First-principles data

Within PBEsol ΔSCF on HSE06 geometries, an Al atom (bonded to 5 O at 1.85 to 1.93 Å; 2.3 Å from the defect's centre; 0.7 Å into the amorphous Al2O3 from the interface) at an O vacancy (charge 0; 0.4 Å into the amorphous Al2O3 from the interface) in a stack of a-Al₂O₃-coated a-In₃GaZn₂O₈ (remark: atoms' shifts narrowly missed their lab check; one small model of the interface; the frozen core made Al's shifts 12% off in test molecules) is found to have an Al 2p chemical shift relative to the same atom in the absence of the defect of 0.08 eV, a ΔEB^initial(Al 2p) vs. the same atom without the defect of 0.14 eV and a ΔEB^final(Al 2p), screening term only, vs. the same atom without the defect of -0.06 eV.